Calculated properties

DFT-r2SCAN run on Ca2CdO3 (0 0 1) surface (Immm), 20.0 Å thick finished: calculated band gap = 1.93 eV